Computed values

[transition-state theory on HSE06-D3(BJ)//r2SCAN+rVV10] a-SiO2 (4.1 OH/nm²), reaction O-[C3H9Si]* + RuCp2 → O-Ru(C5H5)* + [C3H9Si]C5H5 (RuCp2 = bis(cyclopentadienyl)ruthenium) at a full inhibitor layer of (dimethylamino)trimethylsilane (bound by SiMe3(NMe2) + H* → SiC3H9* + C2H7N; 2.8 per nm²), less one molecule per cell,, 1.45 nm² cell, gas at 10 Pa (remark: not checked against measurements; a higher saddle may lie on the way; an unconfirmed saddle; one patch of a glass that a learned potential made; the slab has a lower form; with estimated vibrations): log10 of the rate constant of the reaction from the adsorbed state in s⁻¹ (250 °C) = -29.6